AsP (space group Pnma, orthorhombic)
functional: r2SCAN+D4
mean atomic volume: 22 Å3/atom

CsTi3GeBi4 (space group P6/mmm)
functional: r²SCAN
mean atomic volume: 31 Å3/atom

LiCaAg₂ (space group Fm3̄m, cubic)
functional: r²SCAN
mean atomic volume: 21 Å3/atom

NiMnF₆ (space group R3̄, rhombohedral)
functional: r2SCAN+U
mean atomic volume: 11 Å3/atom